formula	symmetry	system	functional	DOS within ~0.2 eV of E$_F$ [states/eV per atom]
monoclinic NbRh	P2$_1$/m, no. 11	(010) facet, 9.1 Å film	PBEsol	1.171
tetragonal Zr$_6$C$_2$N	P4$_2$/mnm, no. 136	(001) facet, 10.0 Å film	PBEsol	0.844
BaMnRhP2	I-4m2	-	HISS	0.357
LaAg2Si2	I4/mmm	(100) surface, 4.3 Å film	r²SCAN+D3(BJ)+SOC	0.395